Simulation summary

| Crystal | Symmetry | Case | Theory | Calculated band-gap energy [eV] | measured |
|---|---|---|---|---|---|
| La2NbAsO8 | I-4m2 | +1% biaxial strain in the (100) plane | HSE06 | 5.94 | - |
| Cu₂InSnSb₂ | R3m, #160 | in the Au₂InSnSb₂ lattice | HSE06 | 0.00 | - |
| Li₃TbBi₂ | P-3m1, #164 | - | r2SCAN | 0.00 | - |
| ScAg2Si2 | I4/mmm | - | PBEsol | 0.00 | - |
| In₃GaSe₄ | R3m, #160 | - | r2SCAN+D3(BJ) | 0.79 | - |
| NaYIn2Br6 | R3 | +1.8% shear strain between [0001] and [11-20] | r2SCAN+rVV10+SOC | 3.46 | - |
| KCP | Cc, #9 | - | TASK | 3.50 | - |
| TaZr₂CN₂ | Imm2, #44 | - | r2SCAN | 0.00 | - |
| RbLiZnO₂ | C2/m, #12 | - | LDA | 2.13 | - |
| Ga₂S₂Te | Cc, #9 | uniaxial strain ε = +3% along [100] | HSE06 | 2.67 | - |
| Pb₄HgS₃Se₂ | R3m, #160 | - | HSE06 | 1.09 | - |
| zinc-blende ZnSe | F-43m | - | PBE0-1/3 | 3.69 | band gap = 2.58 eV (sphalerite, at Γ) |